Simulation summary

the (11-20) MoN2V surface [No. 187] (d_slab = 5.6 Å) was studied in optB88-vdW, where its density of states within about 0.2 eV of the Fermi energy equals 0.613 states/eV per atom.